Calculated properties

r2SCAN meta-GGA run on tetragonal Al₂AsCuSe₂ (I-4m2, no. 119), constrained to the CuAl₂PSe₂ lattice finished: m_h* (harmonic average over directions) = 0.454 m₀
DFT-LDA run on LT-GePtTi, strained +1.2% in shear between [001] and [110] finished: m_h* (harmonic average over directions) = 0.663 m₀